DFT results

anion dissociation (ZrOF⁻ → ZrF⁻ + O, gas phase) by ωB97M-V//ωB97X-D3(BJ) (remark: not checked against measurements) => reaction energy for dissociation at 0 K 8.22 eV
W adatom on substrate-free graphene with a 5/7-ring tilt grain boundary of misorientation 21.8° by RPBE on r2SCAN+rVV10 geometries (remark: not checked against measurements; assumes that the spin changes freely) => activation energy for penetration of the sheet from the site where it lands 2.42 eV